| Formula | Symmetry | System | Functional | Result | measured |
|---|---|---|---|---|---|
| CdSb2 (cadmium antimonide) | I4_122 | - | HSE12s | calculated energy gap 0.39 eV | - |
| ZrTi2InC (zirconium titanium indium carbide) | P4/mmm | - | HSE06 hybrid DFT | calculated energy gap 0.00 eV | - |
| CaGa2SiN4 | I-42m | under 6 GPa pressure | HSE06 hybrid DFT | calculated energy gap 3.33 eV | - |
| CdSiN2 | I-4m2 | on the lattice of CdCN2 | DFT (PBEsol) | density of states N(E) averaged over approximately EF ± 0.2 eV 0.091 states/eV per atom | - |
| intermetallic BaPdAg2 | R-3m | - | r2SCAN+SOC | formation energy -0.27 eV atom⁻¹ | - |
| Cu2GeS3 | Imm2 | - | PET-MAD-S 1.6 (machine-learned potential) | orientation-averaged phonon thermal conductivity at 300 K 5.978 W/(m·K); direction-averaged lattice contribution to the thermal conductivity at 300 K with every element isotopically pure 6.031 W/(m·K) | Cu2GeS3 (high-temperature modification, F-43m): thermal conductivity = 1.2 W/(m K) (sample with excess chalcogen) |
| TiWInC (titanium tungsten indium carbide) | P6_3mc | - | r2SCAN meta-GGA | atomic volume 14.6 Å^3/atom | - |
| intermetallic Nb5Mo | Cmmm | uniaxially strained by -2.4% along [010] | r2SCAN+SOC | density of states N(E) averaged over approximately EF ± 0.2 eV 1.200 states/eV per atom | - |